Computed values

We ran ωB97X-D3(BJ) on gaseous TeMe(NEt2)⁻ (doublet, in loosely held pieces, anion of: (diethylamido)(methyl)tellurium) and found that its zero-point energy EZP is 4.678 eV.
We ran r2SCAN meta-GGA on an O atom (bonded to 3 Ga; 2.87 Å from the defect) at an O vacancy holding one H (charge -1; as H on metal; the missing O was bonded to 1 In and 2 Ga; nearest metals Ga at 1.8 Å, In at 2.1 Å, Ga at 2.1 Å, Ga at 3.4 Å and Ga at 3.6 Å) in amorphous ternary oxide containing indium and gallium in a mole ratio of 1 to 5 (remark: not checked against measurements; a learned potential made the glass; metals trap two of the electrons, and in HSE06 such forms are almost never as stable as charge +1; without the cell's charged background, about 0.2 eV higher per unit of positive charge; with the core hole its sign may differ) and found that its initial-state O 1s binding energy relative to the average for oxygen in the defect-free film is 0.35 eV and its ΔEB(O 1s, initial state) with respect to the same site in the defect-free cell is 0.07 eV.
We ran optB88-vdW//rev-vdW-DF2 on PF3 adsorbed on Si-terminated IrSi(011) (axes b < a < c) precovered with 10.2 P per nm² (1.57 nm² of surface per periodic cell) (remark: the same calculation in rev-vdW-DF2 missed its lab check on clean surfaces; the surface itself rearranges; the layer rearranges into a higher form than its reference, and a lower one may exist) and found that its surface binding energy of the adsorbate, Eb (negative if bound) is -0.58 eV and its change in adsorbate binding energy from the clean surface (positive = weakened, negative = strengthened) is 0.69 eV.
When those unreacted O-H bonds that were held in place (3 per cell) around the step O-H* + MoO2Cl2 → O-MoO2Cl* + HCl on amorphous HfO2 with 6.7 OH per nm² (1.2 nm² cell) is calculated with finite-field PBEsol (remark: not checked against measurements; one small patch, and a learned potential made the glass; the product may have lower forms; each bond is taken as a local mode), the ΣI_IR of their stretches (after the step, E ∥ surface normal) is 354 km/mol.
When the transition state of the gas-phase abstraction Sb(N(CH3)2)3 + O → Sb(CH3NCH2)(N(CH3)2)2 + OH (triplet path) is calculated with ωB97X-D3(BJ), the absolute value of the imaginary frequency is 1072 cm^-1, the Sb–O bond length (additional bond between the reactants) is 1.87 angstrom, the Sb-O Mayer bond order (extra bond between the reactants) is 1.30, the sum of Hirshfeld atomic charges Σq over the fragment from reactant 1 is 0.46 e and the α minus β electron population on the first reactant's atoms is 1.93.
We ran PBE0-D3(BJ) on r2SCAN+rVV10 geometries on the reaction Ge-O + NH3 → Ge-NH2 + H-O of one molecule with one Ge-O bond in amorphous-phase GeO2 (mean value for 3 representative bonds) (remark: the same calculation in r2SCAN+rVV10 missed its lab check on reaction energies; a learned potential made the glass; at some sites the attacked bond doesn't fully break; at some sites it includes a lasting rearrangement of the glass) and found that its ΔEr with respect to the isolated gas molecule and the empty glass host (exothermic if < 0) is 0.28 eV.
We ran r2SCAN meta-GGA on Se on As's site next to interstitial H in zinc-blende GaAs (space group F-43m) (in its lowest form at each charge) (remark: the pair may not be bound) and found that its charge-state transition level (2+/0) referenced to the VBM is 0.12 eV, its pressure coefficient of the (+2/0) transition level relative to the valence band maximum is -35 meV/GPa and its pressure coefficient of the depth of the (+2/0) charge transition level below the conduction band edge is 146 meV/GPa.
When calcium on the aluminum site in normal spinel MgAl2O4 is calculated with r2SCAN with HSE06 band edges + a polaron self-interaction correction (remark: the host's gap may be too narrow; this method missed its lab check), the charge-state transition level (0/1−) referenced to the VBM is 1.69 eV and the charge-state transition level (0/1−) under the CBM is 5.50 eV.
When a Cl atom (bonded to Al; accepting 2 H bonds from N) of intact adsorbed AlMe2Cl on AlN(10-10) with coadsorbed NH2 and H, one on each first-layer Al and N atom, respectively (adsorption density 1.08 nm⁻²) is calculated with PBEsol ΔSCF on r2SCAN+rVV10 geometries (remark: not checked against measurements), the core-level Cl 2p3/2 binding-energy shift relative to Cl bonded to Al in gaseous AlMe2Cl is -2.40 eV.
When the reaction O-H* + Ir(acac)3 → O-Ir(acac)2* + Hacac (first ligand exchange) on hydroxyl-covered α-Al2O3(0001) surface bearing 15.3 bridging OH groups nm⁻² (cell cross-section 1.37 nm² parallel to the surface) is calculated with rev-vdW-DF2//r2SCAN+rVV10 (remark: not checked against measurements; a structure isn't fully relaxed), the overall reaction energy at the best site found, separated reactants to separated products is 0.48 eV.
We ran r2SCAN meta-GGA on cubic V (space group Im-3m, #229) (stretched along [100], otherwise unconstrained) and found that its lateral strain ε_lat parallel to [010] at 1% axial extension is -0.4 %, its lateral strain ε_lat parallel to [010] at 2.5% axial extension is -0.9 % and its lateral strain ε_lat parallel to [010] at 5% axial extension is -1.6 %.
When sulfur on the oxygen site neighboring a native oxygen interstitial in alpha-quartz SiO2 (lowest-energy structure taken separately for each charge) is calculated with HSE06 hybrid DFT (remark: not checked against measurements), the defect level E(0/-2) − Ev, hydrostatic strain with ΔV/V₀ = -1.5% is 5.207 eV, the defect level E(0/-2) − Ev, hydrostatic strain with ΔV/V₀ = +1.5% is 5.144 eV, the ε(0/-2) − E_VBM at +2% biaxial (001) strain is 5.059 eV, the thermodynamic transition level (0/-2) relative to the valence band maximum, uniaxial stress along [100] giving -1% strain, energetically preferred orientation is 5.180 eV and the thermodynamic transition level (0/-2) relative to the valence band maximum, uniaxial stress along [100] giving +1% strain, energetically preferred orientation is 5.127 eV.
When NiAl (CsCl prototype) with Ni replaced by Mn at the Σ5 [001](210) STGB (GB solute coverage = 5.45 atoms nm⁻²) is calculated with DFT (PBEsol) (remark: the solute changed the boundary's structure), the manganese solute magnetic moment is 2.86 Bohr magnetons.
When the solute SiF3-CH2Si(OH)3 in liquid H2O (before the bond indicated by the dash is attacked) is calculated with B3LYP-D4/C-PCM, the Si-C bond distance (bond to the leaving group) is 1.814 angstrom.
We ran r2SCAN on HSE06 geometries on B on Si's site next to F on C's site in 4H-SiC (space group P63mc) (4H polytype, charge +1, spin 1/2, on the hexagonal site of Si and the quasi-cubic site of C, about C1 symmetry, nucleus: B with 3 C at 1.63 to 1.64 Å, part of the defect, 3.68 Å from the atom with the most spin) (remark: this charge is never the stable one) and found that its nuclear quadrupole coupling constant of ¹¹B is 4.01 MHz and its net spin within the atom's Voronoi cell is 0.050 electrons.
We ran HSE06-D3(BJ)//r2SCAN+rVV10 on a neutral Al atom on C's site in H-covered diamond(110) (1.07 nm² cell) (remark: r2SCAN+rVV10 missed its lab check; includes a rearrangement of the surface) and found that its E_seg from atomic layer 5 to atomic layer 2 (negative if favourable) is -1.49 eV.